Computed values

| formula | symmetry | system | theory | remark | result |
|---|---|---|---|---|---|
| Ca3LaSe4 | Cmmm | - | PBEsol | - | average DOS within approximately ±0.2 eV of the Fermi level 0.263 states/eV per atom |
| MoTiSiC3 | P3m1 | - | HSE06 | - | average DOS within approximately ±0.2 eV of the Fermi level 0.290 states/eV per atom |
| AgBC4P4 | P-43m | - | r2SCAN | - | optical transition energy (median) 4.849 eV |
| C2H6S2 | P212121 | - | r²SCAN+D3(BJ) | - | cell volume per atom 11 Å3/atom |
| MgAgAlSe3 | Cm | -3% uniaxial strain along [010] | GLLB-SC | - | theoretical energy gap 2.2 eV |
| C6H18Cr2N12 | R-3 | +1.6% uniaxial strain along [1-100], other dimensions held | HSE06 | - | net spin moment 0.2 Bohr magnetons per atom |
| MgScIr4 | F-43m | - | PBEsol | - | polycrystalline Poisson's ratio ν (Hill average) 0.324; polycrystalline longitudinal sound velocity 4.930 km/s; shear sound speed (polycrystalline) 2.518 km/s; θD^el 331.5 K |
| FeCo2Pt4Ni | P2/m | -0.5% biaxial strain in the (100) plane | PBEsol | - | cell volume per atom 13 Å3/atom |
| C8H8BrNO2 | P21 | at 1 GPa | HSE06+D3(BJ) | - | theoretical smallest direct gap 3.567 eV |
| ZrCrSi4C6 | Pmm2 | -3% uniaxial strain along [001], other dimensions held | r2SCAN | - | average DOS within approximately ±0.4 eV of the Fermi level 0.146 states/eV per atom; spin polarization near the Fermi level 51.20 %; maximum atom-resolved spin moment 2.058 μ_B; elastic strain energy 11.25 meV atom⁻¹; stress along the uniaxial loading direction (positive for tension) -10.48 GPa |
| Hf4TeS | P-6m2 | P-6m2 order with 0% unlike pairs | r²SCAN+SOC | - | average DOS within approximately ±0.4 eV of the Fermi level 0.393 states/eV per atom |
| Cu2ZnI4 | Fmm2 | - | PBEsol | doubtful: it relaxed to a cell whose proportions differ from the given one's by over 8% | effective mass of electrons 0.21 m_0 |
| InSb2Al2P5 | C2221 | - | PBEsol | - | cell volume per atom 25 Å3/atom |
| PbSnGePAs | P1 | - | LDA | - | cell volume per atom 25 Å3/atom |
| Ge5Si10C | P3m1 | - | PBEsol | - | E_form 0.2 eV per atom |
| TaNb2Mo2W6 | Cm | -2% biaxial strain in the (100) plane | PBEsol | - | average DOS within approximately ±0.4 eV of the Fermi level 0.443 states/eV per atom; elastic strain energy 19.89 meV atom⁻¹; half-trace of the in-plane stress tensor (compression negative) -10.31 GPa |
| ordered Ag4Al1.5Ga1.5 | Pm | Pm order with 29% unlike pairs | LDA | - | average DOS within approximately ±0.4 eV of the Fermi level 0.287 states/eV per atom |
| Au4Ga3Sb | I4/mmm | - | PBEsol | - | theoretical energy gap 0.0 eV |
| MoZn | I4/mmm | - | r2SCAN | - | cell volume per atom 15 Å3/atom |
| CrSbO4 | Cmmm | - | r2SCAN | - | θD^el 665.8 K |
| Gd2MoO2 | I4/mmm | -1% uniaxial strain along [001] | PBEsol | - | cell volume per atom 19 Å3/atom |
| YCoIn | C2/m | - | vdW-DF-cx | - | theoretical energy gap 0.0 eV |
| V3Se2Te4 | P3m1 | no spin | r²SCAN+D3(BJ) | - | a 3.477 Å; cell parameter along the c axis 20.44 Å; density 6.372 g/cm³; ⟨dNN⟩ 2.616 Å |
| Nb2Fe7 | Fmmm | - | PET-OMat-S (machine-learned potential) | - | cell volume per atom 13 Å3/atom |
| Fr2PtH4 | I4/mmm | - | HSE06 | - | E_form -0.4 eV per atom |
| CoRhAs2 | Pmc21 | - | PBEsol | - | softest optical mode frequency at q = 0 (negative if unstable) 111.1 1/cm |
| Cd2SnS3 | Immm | - | r2SCAN | - | theoretical energy gap 0.0 eV |
| MgLaNi2In2 | P-3m1 | - | vdW-DF-cx | - | theoretical energy gap 0.0 eV |
| Li3Dy | Fm-3m | - | rMS-RPBEl | doubtful: the run may have ended in a false, metastable or unconverged electronic or spin state | average DOS within approximately ±0.2 eV of the Fermi level 2.904 states/eV per atom; ⟨vF⟩ 1.635 10⁵ m/s; spin polarization near the Fermi level -62.42 %; maximum atom-resolved spin moment 4.475 μ_B |
| Ti3Mo5 | P4/mmm | - | r²SCAN+SOC | - | average DOS within approximately ±0.2 eV of the Fermi level 1.053 states/eV per atom |
| GaAlO3 | R3m | - | PBEsol | - | softest optical mode frequency at q = 0 (negative if unstable) 176.0 1/cm; average high-frequency dielectric constant 3.813; directionally averaged long-wavelength refractive index 1.953; ne − no -0.096 |
| Ta2FeSi2 | P4/mbm | - | r2SCAN | - | density 11.17 g/cm³; ⟨dNN⟩ 2.400 Å; a 5.891 Å; cell parameter along the c axis 4.061 Å; mean Fe-site bond distance (CN = 4) 2.268 Å |